DFT results

r²SCAN predicts that TiPt8 in I4/mmm (at 300 K) has a median free path (heat carriers) of 15 nm, a median speed (heat carriers) of 1.8 km/s and a median lifetime (heat carriers) of 6.9 ps.